Simulation summary

Task: estimate the HSE06 result for Sr replacing Rb (Sr_Rb) (6-fold site) in Rb3RhH6 (Fm-3m, No. 225) (1 in 12).
Answer: calculated largest eigenvalue gap in the neighborhood of the Fermi level 3.389 eV and calculated energy gap between occupied and unoccupied states 0.000 eV

Q: What does HSE06 give for MnC6N6H8O2 (C2/m)?
A: The calculated largest eigenvalue gap in the neighborhood of the Fermi level is 4.946 eV, the calculated energy gap between occupied and unoccupied states is 4.946 eV and the maximum local spin moment is 4.429 μB.

Task: estimate the GW (G0W0 from r²SCAN) result for SrBi2S4 (Cmcm, No. 63).
Answer: calculated largest eigenvalue gap in the neighborhood of the Fermi level 1.557 eV and calculated energy gap between occupied and unoccupied states 1.557 eV

Task: estimate the PBEsol result for RbTlBr3 (R-3).
Answer: calculated largest eigenvalue gap in the neighborhood of the Fermi level 1.512 eV and calculated energy gap between occupied and unoccupied states 0.703 eV

Q: What does HSE06 give for Ge replacing Ga (Ge_Ga) (site 1 of 2) in GaAlB2N4 (P3m1, No. 156) (25% Ge) (remark: doubtful: the cell isn't fully relaxed)?
A: The calculated largest eigenvalue gap in the neighborhood of the Fermi level is 0.702 eV, the calculated energy gap between occupied and unoccupied states is 0.649 eV, the M_tot per cell is 1 μB and the maximum local spin moment is 0.206 μB.

Task: estimate the DD-r²SCANH result for a neutral Al vacancy (V_Al) in Al2B5N7 (Cm, No. 8) (70-atom cell) (remark: doubtful).
Answer: calculated largest eigenvalue gap in the neighborhood of the Fermi level 1.858 eV

Q: What does HSE06 give for In replacing Ge (In_Ge) in BeHgGeSe4 (I-4, No. 82) (1 in 5)?
A: The calculated largest eigenvalue gap in the neighborhood of the Fermi level is 1.597 eV and the calculated energy gap between occupied and unoccupied states is 0.000 eV.

Task: estimate the HSE06 result for Ru replacing Os (Ru_Os) in OsSbTe (P2_1/c, No. 14) (1 in 16).
Answer: calculated largest eigenvalue gap in the neighborhood of the Fermi level 1.433 eV and calculated energy gap between occupied and unoccupied states 1.433 eV